Calculated properties

When an isolated pair of neutral He and Cr atoms (lowest electronic state found, positive if the Cr end is positive) is calculated with scalar-relativistic r2SCAN, the electric dipole moment at an internuclear distance of 1.2 Å is -0.77 D, the electric dipole moment at an internuclear distance of 1.3 Å is -3.01 D, the electric dipole moment at an internuclear distance of 1.4 Å is -2.85 D, the electric dipole moment at an internuclear distance of 1.5 Å is -2.67 D, the electric dipole moment at an internuclear distance of 1.6 Å is -2.47 D and the electric dipole moment at an internuclear distance of 1.8 Å is -2.05 D. When B-substituted W(100) (one host atom replaced in the top layer) (B relaxes off the site) is calculated with rev-vdW-DF2, the vertical offset of B above the highest atoms of the clean substrate is -0.79 Å, the off-site relaxation distance of boron is 0.83 Å, the r(B–nearest W) is 2.27 Å, the atoms-in-molecules (AIM) charge of boron is -0.86 e and the maximum host-atom displacement is 0.29 Å. We ran rev-vdW-DF2 on r2SCAN+rVV10 geometries on the reaction Si-CH3 + CH3OH → Si-OCH3 + CH4 of one molecule with one Si-CH3 bond in methyl-terminated OSG (SiCOH) with Me/Si ≈ 0.67 (Si27C18O45H54 cell) (at one 1.85 Å bond picked as typical, with the attacked Si bonded to 3 O and 1 C, and the leaving C to 3 H and 1 Si at angles of 111°, 111° and 111° to the bond) (remark: not checked against measurements; the glass is a bond-switching model) and found that its pre-reactive complex energy relative to the separated reactants (free molecule and empty glass) is -0.34 eV. When the reaction Cl(surface) + HF(g) → F(surface) + HCl(g) on Cl-terminated Si(111) (one Cl per top Si atom) with 5.2 Cl per nm² replaced by F (1.15 nm² cell) is calculated with rev-vdW-DF2//r2SCAN+rVV10 (remark: r2SCAN+rVV10 missed its lab check on metals), the mean energy of reaction for building up this coverage from zero is -0.13 eV and the mean energy change of the reaction on going from 2.6 nm⁻² to this coverage is -0.12 eV. When *TiCl → *Ti + *Cl on TiSi2(021) (C49 phase, Si-terminated, a < c < b) is calculated with rev-vdW-DF2 (remark: this method missed its lab check; the surface itself rearranges), the activation barrier relative to the adsorbed reactant is 1.21 eV. We ran RPBE on the Si adatom on Si-terminated A15 Mo3Si(210) (ideal cut, lowest-energy termination) (remark: the same calculation in r2SCAN missed its lab check on pure metals' adatoms; this ideal face wouldn't be stable in equilibrium) and found that its migration energy along [001] is 1.68 eV and its migration barrier across [001] is 2.83 eV. We ran HSE06-D3(BJ)//r2SCAN+rVV10 on the reaction N-H* + HfCp2Me2 → N-Hf(C5H5)Me2* + CpH (HfCp2Me2 = bis(cyclopentadienyl)dimethylhafnium) on amorphous Si3N4 with 4.3×10¹⁴ cm⁻² NH2 and 4.3×10¹⁴ cm⁻² NH (1.16 nm² cell) (remark: r2SCAN+rVV10 missed its lab check on barriers; an approximate top, which may be no true saddle; its edge-sharing tetrahedra may be unusually reactive; one patch of a glass that a learned potential made; the slab has a lower form) and found that its activation barrier relative to the adsorbed state is 1.96 eV and its apparent barrier (transition state vs. separated reactants) is 0.98 eV. When a defect pair of a vacant O site and Sn substituting for In in indium gallium zinc oxide in #10 (with its cations ordered, on the In site with 6 O neighbours at a mean 2.19 Å and the O site with 1 Ga + 3 In neighbours at a mean 2.15 Å, net spin 0 μB at charge +3 and 1 μB at charge +2, in a metastable form at charge +2) is calculated with HISS + one-dimensional multiphonon theory with HSE06 coupling (remark: one charge is never the lowest (negative U); the pair isn't bound at some charges; one vibration describes it poorly; from an extrapolated curve; near or past the s-wave limit, so it only shows fast capture; such values missed their lab check badly, and real capture can be far faster), the direct nonradiative multiphonon electron capture cross section at room temperature, initial charge state +3 is 1.8e-11 cm².